Simulation summary

DFT-HSE06 predicts that Li substituting for Cd in CdZnTe2 (space group P3m1) (under -0.5% of biaxial strain in the (0001) plane, 11.1% Li) has a calculated largest E_g near the Fermi energy of 1.342 eV, a calculated energy of the lowest unoccupied state relative to the highest occupied state of 0.000 eV, a net spin magnetic moment per cell of 1 μ_B and a highest spin moment of any atom of 0.070 μ_B.